First-principles data

(010)-oriented barytocalcite Ba0.5Ca0.5CO3 surface, 7.8 Å slab by HISS => computed smallest direct gap 6.332 eV
Ta3Mo (P21/m), (001) surface, 11.0 Å film by rev-vdW-DF2 => computed band-gap energy 0.00 eV
ordered Hf0.5Ti2.5VN2 (Pm) by GFN1-xTB (tight binding) => polycrystalline shear modulus in the Voigt-Reuss-Hill approximation 84.14 GPa, VRH-averaged elastic modulus E 219.4 GPa, Hill-averaged Poisson ratio 0.304
Mo3S5Te, neutral Mo vacancy (next to 6 S) in a sheet, 27-atom cell by r2SCAN meta-GGA (remark: doubtful) => workfunction 4.95 eV